First-principles data

* rhombohedral Dy3 Er1 S8 Tl4 (space group R-3m, #166): r2SCAN+rVV10 average volume per atom 25.5 Å³ per atom
* orthorhombic Ca1 In1 Zn2 (space group Pmma, #51): r2SCAN ⟨V_Bader⟩(Ca) 14.9 Å³, ⟨V_Bader⟩(Zn) 18.0 Å³, ⟨V_Bader⟩(In) 32.5 Å³
* monoclinic In5 Mn2 Ti4 (space group P2/m, #10): r2SCAN plasma frequency ωp 2.44 eV, square root of the mean-square Fermi velocity 2.87 ×10⁵ m/s, resistivity–mean free path product (ρλ) 25.5 ×10⁻¹⁶ Ω m², smallest principal plasma frequency 1.05 eV, maximum Drude plasma frequency 3.67 eV, ρ0λ along the best axis 11.7 ×10⁻¹⁶ Ω m²
* monoclinic Rh3 Se4 (space group C2/m, #12): r2SCAN density of states at the Fermi level 0.36 per eV per atom
* hexagonal Au1 Ba1 O2 (space group P6_3/mmc, #194): r2SCAN interband imaginary permittivity ε″ at 0.5 eV 3.5, interband imaginary permittivity ε″ at 0.75 eV 0.36, interband imaginary permittivity ε″ at 1 eV 0.03, interband imaginary permittivity ε″ at 1.25 eV 0.00, interband imaginary permittivity ε″ at 1.5 eV 0.24, interband imaginary permittivity ε″ at 2 eV 4.0
* cubic Fe1 Sc3 Y1 (space group Pm-3m, #221): r2SCAN average volume per atom 24.1 Å³ per atom
* tetragonal Ba1 Mn2 Sn2 (space group I4/mmm, #139): r2SCAN C11 101 GPa, C12 14.5 GPa, C13 30.4 GPa, C33 84.7 GPa, C44 29.3 GPa, C66 26.4 GPa
* monoclinic Al1 Cu8 Zn2 (space group C2/m, #12): r2SCAN ε1 at 633 nm -16, optical dielectric constant (imaginary part, 633 nm) 2.7
* Y2SnAs (space group Cmcm): r2SCAN+rVV10 Y 4d electron count per atom (filled states) 2.0, Sn 5s electron count per atom (filled states) 1.3, barycentre of the filled part of the Sn 5s band referenced to the Fermi energy -7.66 eV, Sn 5p electron count per atom (filled states) 2.9, barycentre of the filled part of the Sn 5p band referenced to the Fermi energy -2.45 eV, As 4s electron count per atom (filled states) 1.5
* monoclinic C6H4N2O4 (space group P2_1/c, #14): r2SCAN+rVV10 energy above the hull (EAH) 597 meV per atom, cohesive energy 4.89 eV atom⁻¹, mass per unit volume 1.76 g/cm^3
* hexagonal Fe2 Zn3 Zr3 (space group P-62m, #189): r2SCAN mean Fe spin moment together with the spin it induces in its surroundings 1.58 μ_B
* Sc5Pt2Sb (space group I4/mcm): r2SCAN interband imaginary permittivity ε″ at 0.5 eV 68, interband imaginary permittivity ε″ at 0.75 eV 48, interband imaginary permittivity ε″ at 1 eV 37, interband imaginary permittivity ε″ at 1.25 eV 28, interband imaginary permittivity ε″ at 1.5 eV 21, interband imaginary permittivity ε″ at 2 eV 12
* C28H20Cl6FeN4 (space group P-1): r2SCAN+rVV10 C24 1.0 GPa, C25 1.4 GPa, C26 1.3 GPa, C34 4.2 GPa, C35 0.4 GPa, C36 -0.3 GPa
* orthorhombic As1 Ni1 P1 (space group Pmn2_1, #31): r2SCAN bulk elastic modulus 138 GPa
* tetragonal Ag2 Ga1 In1 Te4 (space group I-4, #82): r2SCAN with spin–orbit coupling spin-orbit splitting energy Δ0 of the valence band 0.66 eV, spin splitting of the valence band 7 meV, valence-band linear Rashba/Dresselhaus spin-splitting coefficient 0.31 eV Å, CB spin splitting 0.00 meV, conduction band spin splitting parameter αc 0.09 eV Å
* monoclinic O9 P2 Sr2 V1 (space group Cc, #9): r2SCAN+U electron effective mass along [101] 0.97 m_0
* rhombohedral Al4 Pd1 Pt3 (space group R3, #146): r2SCAN enthalpy of formation -1.08 eV atom⁻¹
* NbFeIrZn (space group F-43m): r2SCAN ⟨V_Bader⟩(Nb) 12.9 Å³, ⟨V_Bader⟩(Fe) 12.4 Å³, ⟨V_Bader⟩(Ir) 20.6 Å³, ⟨V_Bader⟩(Zn) 11.6 Å³
* orthorhombic Bi2 Ir1 O8 Sc1 (space group Cmmm, #65): r2SCAN Sc quadrupolar coupling constant CQ (absolute value) 31.3 MHz, maximum scandium nuclear quadrupole resonance (NQR) frequency 6.70 MHz
* monoclinic Br1 H1 K1 (space group C2/m, #12): r2SCAN with spin–orbit coupling spin splitting of the valence band 0.00 meV, valence-band linear Rashba/Dresselhaus spin-splitting coefficient 0.00 eV Å, CB spin splitting 0.00 meV, conduction band spin splitting parameter αc 0.00 eV Å
* rhombohedral Be1 Na4 P2 (space group R-3m, #166): r2SCAN ⟨V_Bader⟩(Na) 11.0 Å³, ⟨V_Bader⟩(Be) 4.4 Å³, ⟨V_Bader⟩(P) 57.2 Å³
* Ba2Ga3Si (space group Fmmm): r2SCAN calculated Eg 0.00 eV
* tetragonal Ba1 Na2 O7 Pa2 (space group I4/mmm, #139): r2SCAN effective mass of electrons 13.00 m_0
* monoclinic Li5 N3 Si1 (space group C2/c, #15): r2SCAN with spin–orbit coupling spin splitting of the valence band 0.00 meV, valence-band linear Rashba/Dresselhaus spin-splitting coefficient 0.00 eV Å, CB spin splitting 0.00 meV, conduction band spin splitting parameter αc 0.00 eV Å